DFT results

HSE06 hybrid DFT gives Ru incorporated on the Al sublattice in chalcopyrite CuAlSe<sub>2</sub> (1/10 substitution) (remark: doubtful) a computed largest gap near E<sub>F</sub> of 0.836 eV and a computed HOMO-LUMO energy gap ΔE<sub>HL</sub> of 0.836 eV. When undoped CuAlSe2 (chalcopyrite, I-42d) is measured, the band gap is 2.67 eV.
BEEF-vdW gives neutral antisite Mn on the Ni sublattice in Mn<sub>3</sub>Fe<sub>3</sub>Ni [R3m] (28-site supercell, all Δμ = 0 relative to the elemental phases) (remark: doubtful: it includes the strain energy of another functional's geometry) an E<sub>f</sub> of -0.20 eV.
DFT (PBEsol) gives Ga incorporated on the Fe sublattice (site 1 of 2) in Cs<sub>7</sub>Fe<sub>4</sub>F<sub>15</sub> [P2<sub>1</sub>/c] (1/8 substitution) (remark: doubtful) a computed largest gap near E<sub>F</sub> of 0.659 eV.
DFT-LDA predicts that In incorporated on the Mo sublattice in β-MoB<sub>2</sub> [R-3m] (25% In doping) has a density of states within about 0.4 eV of the Fermi energy of 0.282 states/eV per atom.